Computed values

Compound, System, Functional, Remark, Result
oxidation of SiH(NH2)2-H at its Si-H bond by HO2⁻ in aqueous solution (cluster model of H-rich nitride or polysilazane), "3 further explicit waters, etchant at 1 mol/L, multistep oxidation", ωB97M-V/SMD//B3LYP-D4, this method missed its lab check, electronic energy of INT3 (adduct) relative to the separated reactants -95.9 kJ/mol; electronic energy of the post-reaction complex with respect to the separated reactants -504.1 kJ/mol
H3PO4-assisted hydrolysis of the Si–N bond in the silicon nitride cluster model Si(NH2)3-NHSiH3 in aqueous solution, "3 further explicit waters, etchant at 1 mol/L, associative path", ωB97M-V/SMD//B3LYP-D4, this method missed its lab check, electronic energy of INT3 (adduct) relative to the separated reactants -126.0 kJ/mol; electronic energy change from the separated reactants to the fifth transition state (silicon–nitrogen bond cleavage) -93.3 kJ/mol